First-principles data

ordered Hf0.8Zr0.2N in R3m was studied in r2SCAN, where its volumetric mass density equals 12.40 g/cc, its energy relative to the most stable decomposition products equals 23 meV/atom, its E_coh per atom equals 7.42 eV/atom and its density of states at the Fermi energy equals 0.31 per eV per atom.
Ca2GeO4 in P-3m1 was studied in r2SCAN, where its volumetric mass density equals 3.52 g/cc, its energy relative to the most stable decomposition products equals 80 meV/atom and its E_coh per atom equals 5.50 eV/atom. Experiment gives Ca2GeO4 (α) a density of 3.62 g/cm³.
Within r2SCAN, Zr5C4 in R-3m is found to have a volumetric mass density of 6.38 g/cc, an energy relative to the most stable decomposition products of 51 meV/atom, an E_coh per atom of 7.44 eV/atom and a density of states at the Fermi energy of 0.36 per eV per atom.
Within r2SCAN, Sr2P6O17 in P21 is found to have a volumetric mass density of 3.16 g/cc, an energy relative to the most stable decomposition products of -10 meV/atom and an E_coh per atom of 5.46 eV/atom.
BiZr2O2 in I4/mmm was studied in r2SCAN, where its volumetric mass density equals 8.64 g/cc, its energy relative to the most stable decomposition products equals 66 meV/atom and its density of states at the Fermi energy equals 0.30 per eV per atom.
Ruddlesden-Popper Sr2TiO4 in I4/mmm was studied in r²SCAN+rVV10, where its volumetric mass density equals 5.06 g/cc, its energy relative to the most stable decomposition products equals -10 meV/atom and its E_coh per atom equals 6.30 eV/atom. In experiments on it, the density is 4.7 g/cm³.
Within r2SCAN, Pd4Au5 in I4/mmm is found to have a volumetric mass density of 15.96 g/cc, an energy relative to the most stable decomposition products of 10 meV/atom, an E_coh per atom of 3.82 eV/atom and a density of states at the Fermi energy of 0.41 per eV per atom.
Within r²SCAN+rVV10, ScRh5 in Cmmm is found to have a volumetric mass density of 10.80 g/cc, an energy relative to the most stable decomposition products of 60 meV/atom, an E_coh per atom of 5.95 eV/atom and a density of states at the Fermi energy of 1.09 per eV per atom.